{"compound": "dicobalt hexacarbonyl tert-butylacetylene adsorbed on bare Si(100), with buckled dimers (p(2×2))", "system": "coverage 0.42 per nm², intact", "method": "r2SCAN+rVV10", "remark": "partly dissociated, with a bond stretched by over 18%", "net Bader charge on the adsorbate [e]": -2.28, "vacuum level shift on adsorption [eV]": -0.09}
{"compound": "N,N'-diisopropylformamidine adsorbed on hydroxylated α-Al2O3(0001), with 15.3 bridging OH per nm²", "system": "coverage 0.73 per nm², intact", "method": "r2SCAN+rVV10", "net Bader charge on the adsorbate [e]": 0.04, "vacuum level shift on adsorption [eV]": -0.32}
{"compound": "atomic C adsorbed on Rh(111) precovered with 4.0 CHC per nm²", "system": "1.01 nm² cell", "method": "rev-vdW-DF2", "remark": "the surface itself rearranges; the layer rearranges into a lower form than its reference", "net Bader charge on the adsorbate [e]": -0.37, "work function change on adsorption [eV]": -0.04, "highest harmonic wavenumber of the adsorbate [cm-1]": 577}
{"compound": "H2Se adsorbate on a clean NiAl(110) substrate", "system": "coverage 1.08 per nm², intact", "method": "r2SCAN+rVV10", "remark": "at best metastable, as a reacted form is lower in r2SCAN+rVV10", "net Bader charge on the adsorbate [e]": 0.10, "work function change on adsorption [eV]": -0.70}
{"compound": "Mo(PF3)6 adsorbed on N-precovered Mo(110) with 4.6 N atoms per nm²", "system": "1.75 nm² cell", "method": "rev-vdW-DF2", "remark": "the search may have missed a lower arrangement of the layer", "net Bader charge on the adsorbate [e]": -0.09, "work function change on adsorption [eV]": -0.08, "highest harmonic wavenumber of the adsorbate [cm-1]": 911}
{"compound": "AlCl3 on fluorinated rutile GeO2(110) (5.6 terminal F and 5.6 bridging F per nm²)", "system": "coverage 0.93 per nm², intact", "method": "r2SCAN+rVV10", "remark": "the gap nearly closes, so it's sensitive to the cell and method; at best metastable, as a reacted form is lower in r2SCAN+rVV10", "net Bader charge on the adsorbate [e]": 0.08, "vacuum level shift on adsorption [eV]": 1.07}
{"compound": "tricarbonyl(2,3-dimethylbutadiene)ruthenium adsorbed on bare monoclinic WO3(001)", "system": "coverage 0.92 per nm², intact", "method": "r2SCAN+rVV10", "net Bader charge on the adsorbate [e]": 0.05, "vacuum level shift on adsorption [eV]": -0.97}
{"compound": "SiOC(CH3)(CHC(CH3)(O)) adsorbed on Cu(111)", "method": "rev-vdW-DF2", "remark": "some starts fell apart, so it may be short-lived", "net Bader charge on the adsorbate [e]": 0.17, "work function change on adsorption (one adsorbate per 0.9 nm²) [eV]": -1.31, "highest harmonic wavenumber of the adsorbate [cm-1]": 3092}